At the GGA-PBE level, h-TbInO3 shows a formation energy of -2.55 eV/atom.